the second transition state in the aqueous cleavage of the Si-P bond of SiH2(OH)-PH2 (a cluster model of phosphorus-doped silicon) by OH⁻ with N(CH3)4⁺, 3 further explicit waters, etchant at 1 mol/L, its parts already together, associative path; at this point: Si-P breaks
functional: ωB97M-V/SMD//B3LYP-D4
Si-P Wiberg bond order (bond to the leaving group): 0.25
partial charge on the central Si from IAO population analysis: 1.29 e
net atomic charge of the leaving P from IAO population analysis: -0.68 e